Formula & Space group & Case & Method & Result & experiment \\
\hline
(11$\bar{2}$0)-oriented rhombohedral InGaMgO$_{4}$ surface & R3m & t$_{film}$ = 6.6 Å & PBE+D3 & calculated smallest direct gap 1.985 eV & - \\
(010)-oriented monoclinic In$_{3}$PAsSb surface & Cm & t$_{film}$ = 8.7 Å & PW91 & electron affinity 3.87 eV & - \\
(110)-oriented indium phosphide surface & - & t$_{film}$ = 6.2 Å & HSEsol & calculated smallest direct gap 1.690 eV & bulk InP (sphalerite, F-43m): band gap = 1.35 eV (at Γ) \\
rhombohedral InGaO$_{3}$ & R3c & Mo substitutional on In, 12.5% Mo doping & DFT-PBEsol & lattice constant a 5.257 Å; lattice constant c 13.79 Å; mean distance from the doped site to its 6 nearest neighbours 2.098 Å; change in volume per atom 0.024 % & - \\